According to HSE06 on r2SCAN geometries, an In atom (neighbours O at 2.11, 2.11, 2.13, 2.14 and 2.14 Å; nearest metal Ga at 2.98 Å; 2.37 Å from the defect) at an O vacancy (charge +1; the missing O was bonded to 3 In and 1 Zn; nearest metals In at 2.1 Å, In at 2.3 Å, In at 2.4 Å, Zn at 2.4 Å and Zn at 3.0 Å) in am-InGaZnO₄ (remark: not checked against measurements; a learned potential made the glass; it may ionize in a larger cell; this method's Ga and In couplings were 30 to 70% too small in two measured radicals; the isotropic part lacks core polarization; this form is never the stable one in HSE06) has a ¹¹⁵In hyperfine tensor average (Axx + Ayy + Azz)/3 of 287 MHz, a ¹¹⁵In HFCC (smallest-magnitude principal component) of 275 MHz, an intermediate-magnitude principal value of the ¹¹⁵In hyperfine tensor of 276 MHz and a ¹¹⁵In hyperfine interaction along the principal axis of strongest coupling of 310 MHz.